Simulation summary

| Compound | Symmetry | Theory | Result | measured |
|---|---|---|---|---|
| Hg4Mg2Si3Te11 | P1 | r²SCAN | density 5.68 g/cm³; energy above competing phases 65 meV/atom; cohesive energy 2.48 eV/atom | - |
| β-Ga2Se3 | Cc | r²SCAN+rVV10 | density 5.08 g/cm³; energy above competing phases -25 meV/atom; cohesive energy 3.53 eV/atom | Ga2Se3 (phase not stated): cohesive energy = 3.37 eV per atom (heats of formation) |
| CoGaZr | P-62m | GGA-PBE | density 7.79 g/cm³; energy above competing phases -54 meV/atom; cohesive energy 5.18 eV/atom; states at Fermi level 0.69 per eV per atom | - |
| BCs4I3Se2 | P4/mmm | r²SCAN | density 3.94 g/cm³; energy above competing phases 45 meV/atom; cohesive energy 3.12 eV/atom | - |
| NO2SrW | Imma | GGA-PBE | density 8.23 g/cm³; cohesive energy 6.27 eV/atom; states at Fermi level 0.22 per eV per atom | - |
| GdBiO3 | R-3 | r²SCAN | density 8.66 g/cm³; energy above competing phases 81 meV/atom; cohesive energy 5.42 eV/atom | - |
| cubic Rb3Sb | Fm-3m | r²SCAN | density 3.63 g/cm³; energy above competing phases 13 meV/atom; cohesive energy 1.70 eV/atom | Rb3Sb (cubic): density = 3.64 g/cm³ (X-ray density) |
| CsPb3Pd3Tl2 | P3m1 | r²SCAN | density 9.08 g/cm³; cohesive energy 3.08 eV/atom; states at Fermi level 0.745 per eV per atom | - |
| SiH4 | I-42m | r²SCAN+D3 | density 0.81 g/cm³; energy above competing phases 6 meV/atom | - |
| MoSi2-type Al2Fe | I4/mmm | r²SCAN | density 4.81 g/cm³; energy above competing phases -22 meV/atom; cohesive energy 4.21 eV/atom; states at Fermi level 0.01 per eV per atom | - |
| Er3NiSi5 | P-62m | r²SCAN | density 7.51 g/cm³; energy above competing phases 207 meV/atom; states at Fermi level 0.40 per eV per atom | - |
| Cs2I6LiRu | P-3m1 | r²SCAN+rVV10 | density 5.00 g/cm³; energy above competing phases 2 meV/atom; cohesive energy 2.91 eV/atom | - |
| ThCr2Si2-type BaRu2As2 | I4/mmm | GGA-PBE | density 7.49 g/cm³; energy above competing phases -139 meV/atom; cohesive energy 4.96 eV/atom; states at Fermi level 0.35 per eV per atom | - |
| orthorhombic EuO3Sc | - | r²SCAN | density 6.44 g/cm³; energy above competing phases 5 meV/atom; cohesive energy 6.44 eV/atom | - |
| H2O2Zn | Cm | r²SCAN+rVV10 | density 4.25 g/cm³; energy above competing phases 5 meV/atom; cohesive energy 3.71 eV/atom | H2O2Zn (P212121): density = 3.03 g/cm³ |
| Pd2SbSn | P-6m2 | r²SCAN | density 9.27 g/cm³; energy above competing phases -6 meV/atom; cohesive energy 3.97 eV/atom; states at Fermi level 0.35 per eV per atom | - |
| Ba2IrN2Rh | P-3m1 | r²SCAN+rVV10 | density 6.46 g/cm³; energy above competing phases 13 meV/atom; cohesive energy 5.20 eV/atom | - |
| Ca2Pt2Zn | C2/c | r²SCAN | density 8.44 g/cm³; energy above competing phases 8 meV/atom; cohesive energy 4.34 eV/atom; states at Fermi level 0.34 per eV per atom | - |
| GdMg8Cu | C2/m | r²SCAN | density 3.05 g/cm³; cohesive energy 2.19 eV/atom; states at Fermi level 0.46 per eV per atom | - |
| CdLaSi | P-6m2 | r²SCAN | density 6.14 g/cm³; energy above competing phases 65 meV/atom; cohesive energy 3.79 eV/atom; states at Fermi level 0.55 per eV per atom | - |
| Be4P2Se | I-4m2 | r²SCAN+rVV10 | density 2.96 g/cm³; energy above competing phases 8 meV/atom; cohesive energy 4.12 eV/atom | - |
| AlB2K2NaO6 | P-3m1 | r²SCAN | density 3.08 g/cm³; cohesive energy 5.49 eV/atom | - |
| Sr2NiScO6 | Fm-3m | r²SCAN+U | density 5.23 g/cm³; energy above competing phases 71 meV/atom; states at Fermi level 0.31 per eV per atom | - |
| F4FeLi | Immm | r²SCAN+U | density 3.02 g/cm³; energy above competing phases 71 meV/atom | - |